First-principles data

Calculations on tetragonal MgSnO<sub>2</sub> (P4mm, no. 99) (under 2 GPa pressure) with PBE+D3(BJ) yield a relative change in volume ΔV/V<sub>0</sub> of -5.726 %.
Calculations on hexagonal YCl<sub>3</sub> (P6<sub>3</sub>/m, no. 176) (under 3 GPa pressure) with r2SCAN yield a relative change in volume ΔV/V<sub>0</sub> of -7.136 %.
With PBE+D3(BJ), we obtain for tetragonal Ti<sub>2</sub>CS<sub>2</sub> (I4/mmm, no. 139) (under 4 GPa pressure) a relative change in volume ΔV/V<sub>0</sub> of -7.673 %.
With PBEsol, we obtain for PbSnSSe (R3m) (at 1 GPa) a relative change in volume ΔV/V<sub>0</sub> of -1.698 %.
Calculations on rhombohedral In<sub>2</sub>TeSe (R3m, no. 160) (under 4 GPa pressure) with r²SCAN+D3(BJ) yield a relative change in volume ΔV/V<sub>0</sub> of -10.65 %.
With PBE, we obtain for rhombohedral MgAl<sub>2</sub>ZrO<sub>6</sub> (R32, no. 155) (under 1.5 GPa pressure) a relative change in volume ΔV/V<sub>0</sub> of -0.793 %.
With PBEsol, we obtain for hexagonal Co<sub>4</sub>InBi (P-6m2, no. 187) (under 6 GPa pressure) a relative change in volume ΔV/V<sub>0</sub> of -4.045 %.
With PBE, we obtain for HfZr2O6 (I4/mmm) (at 1.5 GPa) a relative change in volume ΔV/V<sub>0</sub> of -0.614 %.
With PBEsol, we obtain for LaYO3 (P3m1) (at 10 GPa) a relative change in volume ΔV/V<sub>0</sub> of -6.568 %.
With PBEsol, we obtain for tetragonal HfZrCN (P4/mmm, no. 123) (under 1.5 GPa pressure) a relative change in volume ΔV/V<sub>0</sub> of -0.563 %.
With PBEsol, we obtain for rhombohedral InLiH<sub>2</sub>F<sub>2</sub> (R3m, no. 160) (under 8 GPa pressure) a relative change in volume ΔV/V<sub>0</sub> of -11.82 %.
With PBE, we obtain for trigonal Al<sub>3</sub>GaN<sub>4</sub> (P3m1, no. 156) (under 4.5 GPa pressure) a relative change in volume ΔV/V<sub>0</sub> of -2.252 %.
Calculations on δ′-Ti<sub>2</sub>N (under 2.5 GPa pressure) with PBEsol yield a relative change in volume ΔV/V<sub>0</sub> of -1.284 %.
Calculations on tetragonal KGdIr<sub>2</sub>S<sub>6</sub> (P4/mmm, no. 123) (under 1 GPa pressure) with PBE yield a relative change in volume ΔV/V<sub>0</sub> of -1.072 %.
Calculations on hexagonal BN (under 4 GPa pressure) with rev-vdW-DF2 yield a relative change in volume ΔV/V<sub>0</sub> of -7.771 %.
Calculations on 1T-PdTe<sub>2</sub> (under 6 GPa pressure) with PBEsol yield a relative change in volume ΔV/V<sub>0</sub> of -6.804 %.